DFT results

bare a-Al2O3, Cl atom (in BCl2; bonded to B) of reacted BCl3 (split into BCl2 (on Al and O) and Cl (on Al)), adsorbate coverage of 0.90 per nm² by r2SCAN on r2SCAN+rVV10 geometries (remark: one small patch, and a learned potential made the glass; other products may be lower) -> Bader charge of Cl (ground state) -0.71 e, Bader charge of Cl (with the core hole, counting its charge) 0.06 e, adsorbate's gain of Bader electrons with the core hole (which overstates the charge transfer) 0.17
bare GaAs(110), Cl atom (bonded to Cl, and to Ga of the surface) of intact adsorbed Cl2, coverage 0.74 per nm² by r2SCAN on r2SCAN+rVV10 geometries (remark: at best metastable, as a reacted form is lower) -> Bader charge of Cl (ground state) -0.24 e
wurtzite ZnO(10-10) fluorinated to 11.9 F/nm², Cl atom (in AlCl2; bonded to Al; Cl-Al 2.16 Å) of reacted AlCl3 (split into AlCl2 (on F and O) and Cl (on Zn)), adsorbate coverage of 0.75 per nm² by r2SCAN on r2SCAN+rVV10 geometries (remark: the surface is metastable, as it has a lower form; other products may be lower) -> Bader charge of Cl (ground state) -0.77 e, Bader charge of Cl (with the core hole, counting its charge) 0.01 e, adsorbate's gain of Bader electrons with the core hole (which overstates the charge transfer) 0.17
adsorbate-free Pt (111) facet, Cl atom (in Cl4Ta; bonded to Ta; one of 2 alike) of the adsorbed product of the step TaCl5 → TaCl4* + Cl*, adsorbate coverage of 0.94 per nm² by r2SCAN on r2SCAN+rVV10 geometries (remark: the program warned about the relaxation's electronic state; the product may have lower forms) -> Bader charge of Cl (ground state) -0.51 e, Bader charge of Cl (with the core hole, counting its charge) 0.05 e, adsorbate's gain of Bader electrons with the core hole (which overstates the charge transfer) 0.72